Simulation summary

crystal	space group	case	theory	defect formation energy [eV]
tetragonal Nb$_5$Pd$_2$	I4/mmm	neutral interstitial H, 35-atom cell, Nb-rich	DFT-PBEsol	-0.4